c-Si, germanium–vacancy pair, in its lowest form at each charge
functional: DD-r2SCAN
relaxation volume (charge +1, Fermi level at the valence band top): -6.3 Å³
relaxation volume (charge +1, Fermi level at the conduction band bottom): -9.0 Å³
slope of the formation energy with tensile biaxial strain in the (001) plane (charge +1, Fermi level at the valence band top, minimum over orientations): 24 meV/%
slope of the formation energy with tensile biaxial strain in the (001) plane (charge +1, Fermi level at the valence band top, maximum over orientations): 61 meV/%
slope of the formation energy with tensile strain under uniaxial stress along [110] (charge +1, Fermi level at the valence band top, minimum over orientations): -22 meV/%
slope of the formation energy with tensile strain under uniaxial stress along [110] (charge +1, Fermi level at the valence band top, maximum over orientations): 63 meV/%